Simulation summary

DFT (PBE) gives MgCdZn₂S₄ (#156) a stiffness matrix element C13 of 39.43 GPa, a stiffness matrix element C33 of 111.4 GPa and a stiffness matrix element C44 of 20.07 GPa.
DFT (PBE) predicts that InVO₃ (#155) has a stiffness matrix element C13 of 130.8 GPa, a stiffness matrix element C33 of 214.5 GPa, a stiffness matrix element C44 of 64.72 GPa and a largest atomic spin magnetic moment of 1.511 μB.
DFT (PBEsol) gives Mg₂CdZn₂S₅ (#160) a stiffness matrix element C13 of 43.76 GPa, a stiffness matrix element C33 of 114.3 GPa and a stiffness matrix element C44 of 18.43 GPa.
PBE+D3(BJ) gives BiSbSe₂Te (#160) a stiffness matrix element C13 of 26.32 GPa, a stiffness matrix element C33 of 47.75 GPa and a stiffness matrix element C44 of 33.13 GPa.
DFT (PBE) predicts that MgCdZn₂O₄ (#156) has a stiffness matrix element C13 of 88.99 GPa, a stiffness matrix element C33 of 185.5 GPa, a stiffness matrix element C44 of 25.95 GPa, a Poisson's ratio (Voigt–Reuss–Hill average) of 0.372, an aggregate compressional wave velocity VP of 5.540 km/s and a transverse wave speed cT in a polycrystalline solid of 2.501 km/s.
DFT (PBEsol) gives ordered ZnS₀.₈Se₀.₂ (#160) a stiffness matrix element C13 of 44.45 GPa, a stiffness matrix element C33 of 141.6 GPa and a stiffness matrix element C44 of 27.99 GPa.
PBE+D3(BJ) gives InGaSe2 (P63mc) a stiffness matrix element C13 of 11.17 GPa, a stiffness matrix element C33 of 38.32 GPa, a stiffness matrix element C44 of 8.98 GPa and a Poisson's ratio (Voigt–Reuss–Hill average) of 0.262.
DFT (PBEsol) predicts that LiGaS2 (P-3m1) has a stiffness matrix element C13 of 22.96 GPa, a stiffness matrix element C33 of 103.5 GPa, a stiffness matrix element C44 of 23.55 GPa, a Poisson's ratio (Voigt–Reuss–Hill average) of 0.268, an aggregate compressional wave velocity VP of 5.569 km/s and a transverse wave speed cT in a polycrystalline solid of 3.135 km/s.
r2SCAN meta-GGA predicts that CoAl2 (I4/mmm) has a stiffness matrix element C13 of 121.4 GPa, a stiffness matrix element C33 of 223.7 GPa, a stiffness matrix element C44 of 158.6 GPa and a Poisson's ratio (Voigt–Reuss–Hill average) of 0.307.
PBE+D3(BJ) predicts that Sb₂STe₂ (#160) has a stiffness matrix element C13 of 27.80 GPa, a stiffness matrix element C33 of 50.10 GPa and a stiffness matrix element C44 of 35.95 GPa.
DFT (PBEsol) predicts that Ti₂Pt₂GeSi (#160) has a stiffness matrix element C13 of 113.6 GPa, a stiffness matrix element C33 of 294.1 GPa, a stiffness matrix element C44 of 60.74 GPa, a Poisson's ratio (Voigt–Reuss–Hill average) of 0.326, an aggregate compressional wave velocity VP of 5.264 km/s and a transverse wave speed cT in a polycrystalline solid of 2.677 km/s.
GFN1-xTB (tight binding) gives ordered Ge₀.₁Si₀.₉ (#160) a stiffness matrix element C13 of 45.43 GPa, a stiffness matrix element C33 of 158.4 GPa and a stiffness matrix element C44 of 40.42 GPa.